Computed values

Mo3WSe7Te (P3m1, No. 156), bismuth substitutional on tungsten, site fraction 1/4; optB86b-vdW (remark: doubtful: it includes the strain energy of another functional's geometry); energy of substitution 4.85 eV